Calculated properties

crystal	symmetry	case	method	remark	result
TiAuAl(11$\bar{2}$0) surface	P6$_{3}$/mmc	8.8 Å thick layer	r2SCAN	-	electronic DOS in a window of about ±0.2 eV centered on the Fermi energy 1.011 states/eV per atom
Pt8In	I4/mmm	(001) surface, 5.9 Å film	r2SCAN	-	electronic DOS in a window of about ±0.2 eV centered on the Fermi energy 1.062 states/eV per atom
Ti$_{2}$Nb$_{2}$CN$_{3}$	P4mm	-	r²SCAN+rVV10	-	electronic DOS in a window of about ±0.2 eV centered on the Fermi energy 0.401 states/eV per atom
BaNiCu$_{2}$	R$\bar{3}$m	-	r²SCAN+rVV10	-	electronic DOS in a window of about ±0.2 eV centered on the Fermi energy 0.552 states/eV per atom; average Fermi velocity 4.687 10⁵ m/s
PdCuGa(1 0 0) surface	I4mm	7.7 Å thick layer	PBEsol	-	electronic DOS in a window of about ±0.2 eV centered on the Fermi energy 0.501 states/eV per atom
CrRh(1 0 0) surface	Cmmm	11.4 Å thick layer	HSE06	-	electronic DOS in a window of about ±0.2 eV centered on the Fermi energy 0.834 states/eV per atom
Hf$_{2}$Ru(1 1 0) surface	P4/mmm	4.5 Å thick layer	HISS	-	electronic DOS in a window of about ±0.2 eV centered on the Fermi energy 0.703 states/eV per atom
Mg4MnPd5	P4/mmm	(110) surface, 6.4 Å film	HSE12s	not the ground state; doubtful	electronic DOS in a window of about ±0.2 eV centered on the Fermi energy 0.439 states/eV per atom
BaPt$_{2}$As	I$\bar{4}$2d	-	MS-B86bl	-	electronic DOS in a window of about ±0.2 eV centered on the Fermi energy 0.324 states/eV per atom
Fe2CoPtB2	Fmm2	(110) surface, 7.4 Å film	r2SCAN	-	electronic DOS in a window of about ±0.2 eV centered on the Fermi energy 0.460 states/eV per atom; spin polarisation in the vicinity of the Fermi level -55.92 %; maximum local spin moment 3.080 μB
IrCo8	I4/mmm	(001) surface, 7.0 Å film	HSEsol	doubtful: the cells may be in different spin or electronic states, so their differences needn't come from the stated change	electronic DOS in a window of about ±0.2 eV centered on the Fermi energy 0.242 states/eV per atom; spin polarisation in the vicinity of the Fermi level -6.29 %; maximum local spin moment 2.188 μB
Hf$_{2}$Co$_{4}$Ga$_{3}$	C2/m	-	r2SCAN	-	electronic DOS in a window of about ±0.2 eV centered on the Fermi energy 0.398 states/eV per atom; spin polarisation in the vicinity of the Fermi level 19.05 %; maximum local spin moment 1.162 μB